Computed values

Task: estimate the DFT-r2SCAN result for B<sub>4</sub>As<sub>3</sub>P (space group Pmn2<sub>1</sub>).
Answer: incompressibility 148 GPa

Task: estimate the r2SCAN+rVV10 result for Ag<sub>3</sub>PTe<sub>4</sub> (space group Pmn2<sub>1</sub>).
Answer: incompressibility 41 GPa

Q: What does DFT-PBEsol give for Nb<sub>5</sub>N<sub>6</sub> (space group P6<sub>3</sub>/mcm)?
A: The incompressibility is 294 GPa.

Task: estimate the DFT-r2SCAN result for Fe<sub>3</sub>Ni<sub>2</sub> (space group I4/mmm).
Answer: incompressibility 182 GPa
Experiment gives Fe0.60Ni0.40 (alloy, Fm-3m) a bulk modulus of 129 GPa (paramagnetic-state modulus).

Q: What does DFT-r2SCAN give for NbCu<sub>7</sub> (space group Fm-3m)?
A: The incompressibility is 152 GPa.

Task: estimate the r2SCAN+D4 result for HfSiTe (space group I4/mmm).
Answer: incompressibility 49 GPa

Q: What does DFT-PBEsol give for LaRu<sub>2</sub>Ga<sub>2</sub>B (space group P4/mmm)?
A: The incompressibility is 152 GPa.

Task: estimate the DFT-PBEsol result for Mg<sub>2</sub>Ni<sub>9</sub>Ge<sub>7</sub> (space group P-3m1).
Answer: incompressibility 136 GPa